DFT results

cleavage of the RuF3–OH bond in gas-phase RuF3(OH)
functional: B2GP-PLYP-D3(BJ)//ωB97X-D3(BJ)
remark: not checked against measurements; a ground state's spin is unsure
bond dissociation energy at 0 K: 2.75 eV

gas-phase dissociation SiCl(OMe)2 → SiCl(OMe) + OCH3
functional: B2GP-PLYP-D3(BJ)//ωB97X-D3(BJ)
remark: not checked against measurements
bond dissociation energy at 0 K: 2.91 eV

gas-phase bond fission of NbF2 yielding NbF + F
functional: r2SCAN-D4//ωB97X-D3(BJ)
remark: not checked against measurements
bond dissociation energy at 0 K: 6.57 eV

gas-phase dissociation ZnEt2(SMe2) → ZnEt(SMe2) + C2H5
functional: r2SCAN-D4//ωB97X-D3(BJ)
remark: not checked against measurements
bond dissociation energy at 0 K: 2.60 eV

gas-phase bond fission of WO2F2 yielding WO2F + F
functional: r2SCAN-D4//ωB97X-D3(BJ)
remark: not checked against measurements
bond dissociation energy at 0 K: 6.19 eV

SiCl3–SiCl3 bond cleavage in gas-phase Si2Cl6
functional: CCSD(T)//ωB97X-D3(BJ)
remark: not checked against measurements
bond dissociation energy at 0 K: 3.37 eV

the gas-phase dissociation TaCl4(dmp) → TaCl3(dmp) + Cl, dmp: 3-dimethylaminopropyl
functional: B2GP-PLYP-D3(BJ)//ωB97X-D3(BJ)
remark: not checked against measurements
bond dissociation energy at 0 K: 3.94 eV

the gas-phase dissociation Bi(OMe)3 → Bi(OMe)2 + OCH3
functional: B2GP-PLYP-D3(BJ)//ωB97X-D3(BJ)
remark: not checked against measurements
bond dissociation energy at 0 K: 2.80 eV

gas-phase bond fission of WF2Cl yielding WFCl + F
functional: CCSD(T)//ωB97X-D3(BJ)
remark: not checked against measurements; a ground state's spin is unsure
bond dissociation energy at 0 K: 5.46 eV

gas-phase bond fission of SiOFBr yielding SiOF + Br
functional: ωB97M-V//ωB97X-D3(BJ)
remark: not checked against measurements
bond dissociation energy at 0 K: 3.62 eV

the gas-phase dissociation InH3(NHMe2) → InH3 + HNMe2
functional: CCSD(T)//ωB97X-D3(BJ)
remark: not checked against measurements
bond dissociation energy at 0 K: 0.95 eV

the gas-phase dissociation CF3COF → CF3 + FCO, parent molecule: trifluoroacetyl fluoride
functional: r2SCAN-D4//ωB97X-D3(BJ)
remark: not checked against measurements
bond dissociation energy at 0 K: 3.56 eV

gas-phase dissociation APTES → CH3CH2OSi(CH2CH2)(OCH2CH3)2 + CH2NH2, parent molecule: (3-aminopropyl)triethoxysilane
functional: PBE0-D3(BJ)//ωB97X-D3(BJ)
remark: not checked against measurements
bond dissociation energy at 0 K: 3.23 eV

gas-phase bond fission of WO2S yielding WO2 + S
functional: ωB97M-V//ωB97X-D3(BJ)
remark: not checked against measurements; spin-contaminated
bond dissociation energy at 0 K: 4.31 eV

gas-phase bond fission of CoOI2 yielding CoOI + I
functional: ωB97M-V//ωB97X-D3(BJ)
remark: not checked against measurements; a ground state's spin is unsure
bond dissociation energy at 0 K: 0.60 eV

the gas-phase dissociation MoO2Cl(NEt2) → MoOCl(NEt2) + O
functional: r2SCAN-D4//ωB97X-D3(BJ)
remark: not checked against measurements; a ground state's spin is unsure
bond dissociation energy at 0 K: 6.82 eV

gas-phase dissociation ZnEt(nPr) → Zn(nPr) + C2H5
functional: PBE0-D3(BJ)//ωB97X-D3(BJ)
remark: not checked against measurements
bond dissociation energy at 0 K: 2.67 eV

gas-phase dissociation InMe(NCO) → InMe + NCO
functional: r2SCAN-D4//ωB97X-D3(BJ)
remark: not checked against measurements
bond dissociation energy at 0 K: 2.71 eV

gas-phase dissociation AlMe(SMe) → AlMe + SMe
functional: ωB97M-V//ωB97X-D3(BJ)
remark: not checked against measurements
bond dissociation energy at 0 K: 2.17 eV

gas-phase bond fission of FeCl2(CO)2 yielding FeCl(CO)2 + Cl
functional: r2SCAN-D4//ωB97X-D3(BJ)
remark: not checked against measurements; a ground state's spin is unsure
bond dissociation energy at 0 K: 3.10 eV

gas-phase dissociation SnF4(NCMe) → SnF3(NCMe) + F, NCMe: acetonitrile
functional: PBE0-D3(BJ)//ωB97X-D3(BJ)
remark: not checked against measurements
bond dissociation energy at 0 K: 4.61 eV

gas-phase bond fission of CuFCl yielding CuF + Cl
functional: PBE0-D3(BJ)//ωB97X-D3(BJ)
remark: not checked against measurements
bond dissociation energy at 0 K: 3.03 eV

gas-phase dissociation CuCp(py) → Cu(py) + Cp, py: pyridine
functional: r2SCAN-D4//ωB97X-D3(BJ)
remark: not checked against measurements
bond dissociation energy at 0 K: 3.31 eV

the gas-phase dissociation Mo(iPr)F5 → Mo(iPr)F4 + F
functional: r2SCAN-D4//ωB97X-D3(BJ)
remark: not checked against measurements
bond dissociation energy at 0 K: 3.78 eV

gas-phase bond fission of SiHBr2 yielding SiHBr + Br
functional: ωB97M-V//ωB97X-D3(BJ)
remark: not checked against measurements
bond dissociation energy at 0 K: 2.47 eV

the gas-phase dissociation SnMe2(SiH3) → SnMe2 + SiH3
functional: ωB97M-V//ωB97X-D3(BJ)
remark: not checked against measurements
bond dissociation energy at 0 K: 1.65 eV

gas-phase dissociation WO2(OH)(OtBu) → WO(OH)(OtBu) + O
functional: r2SCAN-D4//ωB97X-D3(BJ)
remark: not checked against measurements
bond dissociation energy at 0 K: 7.34 eV

gas-phase dissociation GeMe2(NH2)2 → GeMe2(NH2) + NH2
functional: B2GP-PLYP-D3(BJ)//ωB97X-D3(BJ)
remark: not checked against measurements
bond dissociation energy at 0 K: 3.71 eV

gas-phase dissociation WCl5(SMe) → WCl4(SMe) + Cl
functional: B2GP-PLYP-D3(BJ)//ωB97X-D3(BJ)
remark: not checked against measurements
bond dissociation energy at 0 K: 2.09 eV

the gas-phase dissociation CCl3Br → CCl2Br + Cl
functional: PBE0-D3(BJ)//ωB97X-D3(BJ)
remark: not checked against measurements
bond dissociation energy at 0 K: 2.78 eV

the gas-phase dissociation ZnCpCl → ZnCl + Cp
functional: PBE0-D3(BJ)//ωB97X-D3(BJ)
remark: not checked against measurements
bond dissociation energy at 0 K: 2.81 eV

the gas-phase dissociation Si(OH)(OMe)2 → Si(OMe)2 + OH
functional: ωB97M-V//ωB97X-D3(BJ)
remark: not checked against measurements
bond dissociation energy at 0 K: 3.19 eV